Calculations on O atoms dispersed at random in the lattice interstices of CoSi (cobalt monosilicide) (space group No. 198) (12.0 per 100 host sites, ferromagnetic initial configuration) with r2SCAN on PBEsol geometries (remark: a cell changed shape, which a film might not allow; not fully relaxed; this functional tends to overestimate metals' moments) yield a Fermi-level DOS per atom of 0.30 states/(eV atom).

Calculations on an isolated 1.13 nm thick (11-20) slab of MoP (molybdenum monophosphide) (space group No. 187) (slab of 7 atomic layers, ordered O adlayer (5.6 atoms/nm²) on the top surface) with DFT-r2SCAN (remark: magnetic here, unlike the bulk, perhaps spuriously; functionals differ widely on its moments) yield an electronic density of states D(E_F) per atom of the conducting material of 0.378 states/(eV atom).

With LDA on PBEsol geometries, we obtain for a random distribution of W on the Ir sublattice of Ir (iridium) (space group No. 225) (2.9 for every 100 atomic sites of the perfect crystal) a Fermi-level DOS per atom of 0.87 states/(eV atom).

With r2SCAN on PBEsol geometries, we obtain for a random distribution of Cu on the Ni sublattice of NiAl (nickel monoaluminide) (space group No. 221) (Ni-site fraction 24%, overall site fraction 11.8/100) a Fermi-level DOS per atom of 0.29 states/(eV atom).

Calculations on an isolated 1.06 nm thick (110) slab of AuAl2 (gold dialuminide) (space group No. 225) (number of atomic layers N = 5) with DFT-r2SCAN yield a Fermi-level DOS per atom of 0.381 states/(eV atom).

With DFT-r2SCAN, we obtain for a free-standing 1.99 nm thick (001) film of Al3Hf (space group I4/mmm) (D022 structure, 9 atomic layers, both faces Al-terminated) a Fermi-level DOS per atom of 0.375 states/(eV atom).

With RPBE on rescaled r2SCAN geometries, we obtain for an isolated 0.64 nm thick (100) slab of W2N (ditungsten nitride) (space group No. 141) (number of atomic layers N = 3) a Fermi-level DOS per atom of 0.647 states/(eV atom).

Calculations on a random distribution of S on the Mo sublattice of Mo (molybdenum) (space group No. 229) (12.0 for every 100 atomic sites of the perfect crystal) with DFT-PBEsol yield a Fermi-level DOS per atom of 0.67 states/(eV atom).

Calculations on an isolated 0.22 nm thick (0001) slab of Re (rhenium) (space group No. 194) (thickness of 1 atomic plane) with DFT-r2SCAN (remark: the relaxation wasn't fully converged; magnetic here, unlike the bulk, perhaps spuriously) yield a Fermi-level DOS per atom of 1.22 states/(eV atom).

Calculations on an isolated 0.51 nm thick (10-10) slab of Ti (titanium) (space group No. 194) (4 atomic layers thick, outermost Ti layer on each side 0.85 Å from the subsurface layer before relaxation) with PBEsol on rescaled r2SCAN geometries (remark: a lower magnetic state may have been missed; functionals differ widely on its moments) yield a Fermi-level DOS per atom of 1.92 states/(eV atom).

Calculations on amorphous Ru48W12N40 (melt-quenched) with r2SCAN on PBEsol geometries (remark: a learned potential made the glass) yield a g(E_F) of 0.57 states/(eV atom).

With PBEsol + non-self-consistent spin-orbit coupling on rescaled r2SCAN geometries, we obtain for a freestanding nanowire (growth direction [100], diameter 0.94 nm) of OsSi (osmium monosilicide) (space group No. 221) (wire stoichiometry Os8Si8, 16 atoms in the 1D unit cell) (remark: functionals differ widely on its moments; its moments gain little, and may vanish with more k-points) a Fermi-level DOS per atom of 0.763 states/(eV atom).

Calculations on a free-standing 1.84 nm thick (001) film of PdSi (space group Pnma) (24 atomic layers, both faces Si-terminated and cut 0.73 Å above the next Pd layer) with PBEsol + non-self-consistent spin-orbit coupling on rescaled r2SCAN geometries yield a Fermi-level DOS per atom of 0.327 states/(eV atom).

Calculations on an isolated 1.14 nm thick (110) slab of WSi2 (tungsten silicide) (space group No. 139) (slab of 5 atomic layers, ordered F adlayer (5.6 atoms/nm²) on the top surface) with DFT-r2SCAN (remark: magnetic here, unlike the bulk, perhaps spuriously; functionals differ widely on its moments) yield an electronic density of states D(E_F) per atom of the conducting material of 0.448 states/(eV atom).

Calculations on an isolated 1.31 nm thick (110) slab of Ru2Al3 intermetallic (space group No. 139) (number of atomic layers N = 6) with PBEsol + non-self-consistent spin-orbit coupling on rescaled r2SCAN geometries yield a Fermi-level DOS per atom of 0.574 states/(eV atom).

With LDA on PBEsol geometries, we obtain for randomly placed Pd atoms on Rh sites in Rh (space group Fm-3m) (5.8 per 100 lattice sites) a Fermi-level DOS per atom of 1.3 states/(eV atom).